Computed values

Q: What does HSE06 on r2SCAN geometries give for an In atom (bonded to 6 O at 2.10 to 2.36 Å) in amorphous In-Ga-Zn oxide (In:Ga:Zn = 10:1:1) (defect-free, quenched sample 6) (remark: such values missed their lab check, which had only other elements; a learned potential made the glass)?
A: The ¹¹⁵In quadrupolar coupling constant C_Q is 178 MHz.

Q: What does r²SCAN give for an In atom (bonded to 6 O at 2.16 to 2.27 Å) in amorphous indium gallium oxide with an atomic In:Ga ratio of 3:1 (defect-free quenched configuration #8) (remark: such values missed their lab check, which had only other elements; a learned potential made the glass)?
A: The ¹¹⁵In quadrupolar coupling constant C_Q is 106 MHz and the quadrupolar asymmetry is 0.63.

Task: estimate the LAK on r2SCAN geometries result for an In atom (bonded to 6 O; 3.66 Å from the defect) at an O vacancy (charge 0; the missing O was bonded to 2 In and 1 Ga; nearest metals In at 1.4 Å, Ga at 1.8 Å, In at 2.9 Å, In at 3.3 Å and Zn at 3.5 Å) in a-InGaZnO (In:Ga:Zn = 3:1:1) (remark: such values missed their lab check, which had only other elements; a learned potential made the glass; includes a lasting rearrangement of the glass).
Answer: ¹¹⁵In quadrupolar coupling constant C_Q -161 MHz

Task: estimate the HSE06 on r2SCAN geometries result for an In atom (bonded to 5 O; 3.61 Å from the defect) at an O vacancy holding one H (charge +1; as H on metal; the missing O was bonded to 2 Ga; nearest metals Ga at 1.8 Å, Ga at 2.0 Å, Ga at 2.7 Å, In at 3.3 Å and In at 3.6 Å) in amorphous indium gallium oxide with an atomic In:Ga ratio of 1:2 (remark: such values missed their lab check, which had only other elements; a learned potential made the glass).
Answer: ¹¹⁵In quadrupolar coupling constant C_Q -253 MHz

Q: What does r²SCAN give for an In atom (bonded to 6 O; to 5 O without the defect; 3.99 Å from the defect) at interstitial H (charge -1; as H on metal; nearest metals In at 1.8 Å, In at 2.0 Å, Ga at 2.4 Å, Ga at 3.3 Å and Ga at 3.6 Å) in amorphous In-Ga oxide (In:Ga = 2:1) (remark: such values missed their lab check, which had only other elements; a learned potential made the glass; usually not the lowest form at this charge)?
A: The ¹¹⁵In quadrupolar coupling constant C_Q is 245 MHz and the quadrupolar asymmetry is 0.39.

Task: estimate the HSE06 on r2SCAN geometries result for an In atom (bonded to 5 O; 3.83 Å from the defect) at an O vacancy holding one H (charge -1; as H on metal; the missing O was bonded to 1 In, 1 Ga and 2 Zn; nearest metals Ga at 1.8 Å, Zn at 2.1 Å, In at 2.4 Å, Zn at 2.7 Å and Ga at 3.2 Å) in a-InGaZnO (In:Ga:Zn = 3:2:1) (remark: such values missed their lab check, which had only other elements; a learned potential made the glass; it may ionize in a larger cell; metals trap two of the electrons, and in HSE06 such forms are almost never as stable as charge +1; the sign means little, as η is near 1).
Answer: ¹¹⁵In quadrupolar coupling constant C_Q 281 MHz

Q: What does LAK on r2SCAN geometries give for an In atom (with a share of the trapped electrons; neighbours O at 2.14, 2.16, 2.22 and 2.56 Å; nearest metal Zn at 2.81 Å; 1.44 Å from the defect) at an O vacancy (charge 0; the missing O was bonded to 1 In and 3 Zn; nearest metals In at 1.4 Å, Zn at 1.9 Å, Zn at 2.0 Å, Zn at 2.2 Å and Zn at 3.2 Å) in a-InGaZnO (In:Ga:Zn = 2:1:3) (remark: such values missed their lab check, which had only other elements; a learned potential made the glass; the sign means little, as η is near 1)?
A: The ¹¹⁵In quadrupolar coupling constant C_Q is 235 MHz and the quadrupolar asymmetry is 0.95.

Q: What does HSE06 on r2SCAN geometries give for an In atom (bonded to 6 O; 2.69 Å from the defect) at interstitial H (charge +1; as a hydroxyl; nearest metals In at 2.6 Å, In at 2.7 Å, In at 2.8 Å, In at 2.9 Å and In at 3.0 Å) in amorphous indium zinc oxide with an atomic In:Zn ratio of 2:1 (remark: such values missed their lab check, which had only other elements; a learned potential made the glass)?
A: The ¹¹⁵In quadrupolar coupling constant C_Q is 144 MHz.

Task: estimate the LAK on r2SCAN geometries result for an In atom (bonded to 5 O; to 6 O without the defect; 2.72 Å from the defect) at an O vacancy (charge 0; the missing O was bonded to 2 In, 1 Ga and 1 Zn; nearest metals Zn at 1.5 Å, Ga at 1.6 Å, In at 2.7 Å, In at 2.7 Å and Zn at 3.2 Å) in a-InGaZnO (In:Ga:Zn = 2:1:2) (remark: such values missed their lab check, which had only other elements; a learned potential made the glass).
Answer: ¹¹⁵In quadrupolar coupling constant C_Q -235 MHz

Q: What does LAK on r2SCAN geometries give for an In atom (bonded to 4 O; to 5 O without the defect; 2.51 Å from the defect) at an O vacancy holding one H (charge +1; as H on metal; the missing O was bonded to 4 In; nearest metals In at 2.1 Å, In at 2.3 Å, In at 2.5 Å, In at 2.6 Å and Ga at 3.3 Å) in a-InGaZnO (In:Ga:Zn = 4:1:1) (remark: such values missed their lab check, which had only other elements; a learned potential made the glass)?
A: The ¹¹⁵In quadrupolar coupling constant C_Q is -258 MHz.

Task: estimate the LAK on r2SCAN geometries result for an In atom (neighbours O at 2.02, 2.07, 2.22 and 2.22 Å; H at 1.74 Å; nearest metal Ga at 3.00 Å; 1.74 Å from the defect) at an O vacancy holding one H (charge -1; as H on metal; the missing O was bonded to 3 In; nearest metals In at 1.7 Å, In at 1.8 Å, In at 2.2 Å, Zn at 3.1 Å and In at 3.2 Å) in amorphous InGaZnO4 (remark: such values missed their lab check, which had only other elements; a learned potential made the glass; it may ionize in a larger cell; metals trap two of the electrons, and in HSE06 such forms are almost never as stable as charge +1).
Answer: ¹¹⁵In quadrupolar coupling constant C_Q -291 MHz and quadrupolar asymmetry 0.72

Q: What does HSE06 on r2SCAN geometries give for an In atom (neighbours O at 2.06, 2.11, 2.17 and 2.19 Å; H at 1.81 Å; nearest metal Zn at 3.01 Å; 1.81 Å from the defect) at an O vacancy holding one H (charge -1; as H on metal; the missing O was bonded to 3 In; nearest metals In at 1.9 Å, In at 2.2 Å, In at 2.2 Å, Zn at 3.5 Å and Zn at 3.5 Å) in amorphous In-Ga-Zn oxide (In:Ga:Zn = 3:1:2) (remark: such values missed their lab check, which had only other elements; a learned potential made the glass; it may ionize in a larger cell; metals trap two of the electrons, and in HSE06 such forms are almost never as stable as charge +1; includes a lasting rearrangement of the glass)?
A: The ¹¹⁵In quadrupolar coupling constant C_Q is 236 MHz and the quadrupolar asymmetry is 0.73.